DFT results

When an O atom (bonded to 3 Ga; to 2 Ga and 1 Zn without the defect; 1.54 Å from the defect) at an O vacancy (charge +2; the missing O was bonded to 2 Ga and 1 Zn; nearest metals Ga at 1.7 Å, Ga at 2.0 Å, Zn at 2.3 Å, Ga at 2.6 Å and Ga at 2.7 Å) in non-crystalline Ga-Zn oxide of metal composition Ga:Zn = 1:1 is calculated with HSE06 on r²SCAN geometries (remark: such values missed their lab check; a learned potential made the glass), the ¹⁷O quadrupole coupling constant (C_Q) is 5.40 MHz.